crystal  case  functional  remark  thermodynamic transition level ε(+5/+4) relative to the valence band maximum of amorphous HfO2 [eV]
near-interface O vacancy with added NH, for a-HfO2 on a-SiO2  1.2 Å from interface 1 on the amorphous HfO2 side  hybrid DFT (HSE06)  one site in one model; a metastable level; the passivant doesn't stay bonded at the defect; the defect moves or rebonds away from this site; includes a wider rearrangement of the stack; an unsure charge correction; its depth differs with its charge; this method missed its lab check  2.47